Computed values

HSE06 hybrid DFT run on PdTe5(100) (space group P2/m, No. 10), d_slab = 20.3 Å finished: work function = 4.96 eV
MACE-MPA-0 (machine-learned potential) run on Zr2Ti3Si4 (space group P21/c) (remark: without LO-TO splitting) finished: highest zone-center phonon = 426 cm-1
HISS run on YGa6(101) (space group P4/nbm, No. 125), d_slab = 4.6 Å finished: work function = 4.54 eV
PBEsol+SOC run on Ta2VFe3 (space group P6_3/mmc, No. 194) finished: density of states within about 0.4 eV of the Fermi level = 1.309 states/eV per atom, largest spin moment on one atom = 0.797 μB, largest orbital moment on one atom, in size = 0.064 μB